Computed values

We ran DFT-r2SCAN on SnGe5N8 (R-3m) (remark: doubtful) and found that its harmonic mean of the directional hole effective masses is 0.810 m0.

We ran RPBE on Bi₂S₃ (bismuth sulfide) (Pnma) (same cell size and shape as Bi₂Se₃) and found that its harmonic mean of the directional hole effective masses is 1.098 m0.

We ran DFT-PBEsol on Sn2GeSiO8 (Pm) (+1.5% biaxial strain in the (001) plane, other dimensions held) and found that its harmonic mean of the directional hole effective masses is 1.528 m0, its strain energy per atom is 6.592 meV/atom and its mean biaxial stress (tension positive) is 7.140 GPa.

We ran DFT-PBEsol on HfGeO₄ (hafnium germanate) (I-4m2) (same cell size and shape as HfTiO₄) (remark: doubtful) and found that its harmonic mean of the directional hole effective masses is 3.659 m0.

We ran DFT-r2SCAN on Ga₄Te₃Se (P3m1) (uniaxially strained by +2% along [0001]) and found that its harmonic mean of the directional hole effective masses is 0.308 m0.

When Pd₃P₂S₈ (palladium thiophosphate) (P-3m1) (under uniaxial strain of +3% in the [1-100] direction, other dimensions fixed) is calculated with PBE+D3(BJ), the harmonic mean of the directional hole effective masses is 1.312 m0, the strain energy per atom is 1.351 meV/atom and the uniaxial stress σ (positive in tension) is 0.728 GPa.

We ran PBEsol+SOC on AlGaN₂ (P3m1) and found that its harmonic mean of the directional hole effective masses is 0.692 m0.

We ran DFT-PBE on a 2D sheet of SnZrTiS₆ and found that its harmonic mean of the directional hole effective masses is 0.271 m0.